r2SCAN+rVV10 predicts that SiCl4 adsorbate on a fluorinated wurtzite-type ZnO(10-10) slab, 11.9 F atoms/nm² (non-dissociative adsorption, θ = 0.75 nm⁻²) (remark: the surface is metastable, as it has a lower form; at best metastable, as a reacted form is lower in r2SCAN+rVV10) has a shortest nonbonded distance from adsorbate Cl to surface Zn of 3.31 Å and a largest change in Si-Cl bond length on adsorption of 0.017 Å.